When the second transition state in the aqueous cleavage of the P-O bond of PO(OH)2-OPO(OH)2 (a cluster model of phosphosilicate glass) by H3PO4 (3 further explicit waters, etchant at 1 mol/L, associative path; at this point: P-O breaks and H transfer) is calculated with ωB97M-V/SMD//B3LYP-D4, the P–O(leaving group) Wiberg bond index is 0.31, the q_IAO(central P) is 2.25 e and the IAO charge q(O) of the leaving atom is -1.02 e.